Computed values

Compound, Symmetry, Case, Method, Result
Nb4BeAs, P4/mcc, -, DFT-r2SCAN, formation energy from the elements -0.37 eV per atom
tetragonal Li2BaGeS4, #121, -, r²SCAN+rVV10, average volume per atom 22.2 Å³ per atom
La5Ni2Ir3, Immm, -, DFT-PBEsol, total magnetic moment per atom 0.00 μ_B/atom
orthorhombic aluminum tetraoxycarbide (Al4CO4), #36, point defect N_O, "r²SCAN, against HSE06's band edges", donor ionisation energy (E_C − E_D) 4.66 eV; E_A − E_V 2.30 eV; depth of the defect's deepest level from the nearer band edge 2.30 eV
monoclinic nickel platinum oxide NiPtO4, #13, -, r²SCAN+rVV10, average volume per atom 10.6 Å³ per atom
CuAl2Te3I, Cm, -, HSE06+D3, formation energy from the elements -0.47 eV per atom
Rh2InSn3, Cmmm, -, DFT-r2SCAN, total magnetic moment per atom 0.00 μ_B/atom
triclinic Nb2Sn5 intermetallic, #2, -, DFT-r2SCAN, average volume per atom 23.1 Å³ per atom
cubic ThPa3 intermetallic, #221, (110) face, DFT-PBE, surface formation energy 1.53 J/m^2
triclinic cesium tin oxide Cs2SnO2, #2, -, r²SCAN+rVV10, average volume per atom 27.3 Å³ per atom
"MOS stack (gate TiC, dielectric 2.8 nm HfO2, IL 0.6 nm SiO2) with 3 of the O-plane sites and 4 of the contact-plane sites unoccupied", -, -, DFT-PBE, work of separation (WoS) 8.67 J/m^2
trigonal ZnInIO6, #163, -, DFT-HSE06, "calculated smallest direct band-gap energy E_g,dir 2.72 eV"
tetragonal ZrSbH, #129, -, r²SCAN+rVV10, total magnetic moment per atom 0.00 μ_B/atom
triclinic SrAlH4I, #2, -, r²SCAN+rVV10, average volume per atom 19.6 Å³ per atom
orthorhombic rhodium aluminum silicide RhAlSi, #62, -, DFT-r2SCAN, total magnetic moment per atom 0.00 μ_B/atom
monoclinic nickel scandium fluoride NiScF7, #4, -, r²SCAN+U, formation energy from the elements -2.70 eV per atom